DFT results

Calculations on MgHfPtZn (F-43m) with PET-OMAD-S (machine-learned potential) yield an average volume per atom of 16.6 Å3/atom.
With r²SCAN, we obtain for CaLi4P2 (C2/m) an average volume per atom of 16.5 Å3/atom.
With HSE06, we obtain for BaSr3Pd4Te4 (C2) an average volume per atom of 27.8 Å3/atom.
Calculations on Hf3Co2Cu (P4/mmm) with r²SCAN yield an average volume per atom of 15.8 Å3/atom.